Simulation summary

| Formula | Space group | System | Theory | Energy of CO on one atom less that at its best other site, in the RPA [eV] |
|---|---|---|---|---|
| tetragonal HfIr₄Ti₃ | I4/mmm | (101) face, sites: 2 | the study of adsorption in the RPA (on RPBE's orbitals and structures) | 0.08 |